Simulation summary

InGaZnO$_{4}$ in the amorphous phase, O atom (bonded to 2 In and 2 Zn; 3.15 Å from the defect) at an O vacancy holding two H (charge +2; as one H on metal and a hydroxyl; the missing O was bonded to 1 In, 1 Ga and 1 Zn; nearest metals Zn at 1.9 Å, Ga at 2.0 Å, In at 2.5 Å, Ga at 2.7 Å and Ga at 3.1 Å)
functional: r²SCAN
remark: such values missed their lab check; a learned potential made the glass
quadrupole coupling C_Q of ¹⁷O: 1.71 MHz
field-gradient asymmetry η: 0.76